Simulation summary

rhombohedral TiNiSi4 (R-3m), (11-20) facet, 3.6 Å film; DFT (LDA); surface energy 1.79 J/m2
tetragonal SrPdCdGa2 (P4/nmm), (100) facet, 6.6 Å film; DFT-PBE (remark: doubtful: it includes the strain energy of another functional's geometry); surface energy 0.80 J/m2